Formula  Symmetry  Case  Functional  ε_inf specified in the AMSET settings
Zn₂HgSb₃  P2₁/c, monoclinic  -  perturbation theory (r2SCAN)  23.9
In4TeSe2  Pnnm  temperature: 600, bands: hse06, carriers: electrons, doping: 19  perturbation theory (r2SCAN)  14.0